- (010) Sr<sub>2</sub>OTe surface (Cmcm, #63), 14.6 Å thick layer: r²SCAN surface energy per unit area 0.5 J/m^2
- YIr2P2 (P4/nmm), (100) surface, 6.1 Å film: HSE06 (remark: doubtful: it includes the strain energy of another functional's geometry) surface energy per unit area 1.5 J/m^2
- (10-10) ZrRuAl surface (P-62m, #189), 21.0 Å thick layer: PBEsol surface energy per unit area 2.0 J/m^2
- (10-10) Ti<sub>3</sub>Pd<sub>3</sub>Ge<sub>2</sub>Si surface (P-62m, #189), 17.0 Å thick layer: r²SCAN surface energy per unit area 2.1 J/m^2
- (100) NbRh<sub>8</sub> surface (I4/mmm, #139), 8.1 Å thick layer: r2SCAN+SOC surface energy per unit area 2.6 J/m^2
- (10-11) Ru<sub>2</sub>IrO<sub>6</sub> surface (P-3m1, #164), 11.2 Å thick layer: r²SCAN surface energy per unit area 0.9 J/m^2
- (100) ZrTiO<sub>4</sub> surface (P-42<sub>1</sub>m, #113), 4.7 Å thick layer: LDA+U surface energy per unit area 1.3 J/m^2
- (100) La<sub>3</sub>Co<sub>2</sub>Si<sub>2</sub>N<sub>3</sub> surface (I4/mmm, #139), 5.7 Å thick layer: PET-OMat-S (machine-learned potential) surface energy per unit area 1.6 J/m^2